Task: estimate the LDA result for a sheet of rhombohedral Ge6 Se8 Sn1 (R-3) (number of layers: 1) (remark: doubtful: it includes the strain energy of another functional's geometry).
Answer: formation enthalpy -0.08 eV/atom

Task: estimate the GGA-PBEsol result for tetragonal Fe4 Mn1 V5 (P4/mmm).
Answer: formation enthalpy -0.20 eV/atom

Task: estimate the MS1 result for tetragonal Ba3 Ca2 O12 Sr1 Tc2 (P-4) (remark: doubtful: it includes the strain energy of another functional's geometry).
Answer: formation enthalpy -2.50 eV/atom

Q: What does GGA-PBEsol give for h-tungsten trioxide (P6/mmm) (remark: doubtful: it includes the strain energy of another functional's geometry)?
A: The formation enthalpy is -2.27 eV/atom.
Measurements on WO3 (P21/c) find a formation enthalpy of -843.4 kJ/mol, or -2.185 eV/atom.

Q: What does SevenNet-0 (machine-learned potential) give for monoclinic Ge2 Sn1 Te4 (C2/m)?
A: The formation enthalpy is -0.14 eV/atom.

Task: estimate the vdW-DF2 result for monoclinic In2 Pd1 Sc1 (C2/m) (remark: doubtful: it includes the strain energy of another functional's geometry).
Answer: formation enthalpy -0.35 eV/atom

Task: estimate the MS-B86bl result for monoclinic Ni1 Rh4 Zn1 (C2/m) (remark: doubtful: it includes the strain energy of another functional's geometry).
Answer: formation enthalpy -0.05 eV/atom

Task: estimate the r²SCAN result for In3GaTeSeS2 (Pm) (remark: doubtful: it relaxed to a cell whose proportions differ from the given one's by over 8%).
Answer: formation enthalpy -0.57 eV/atom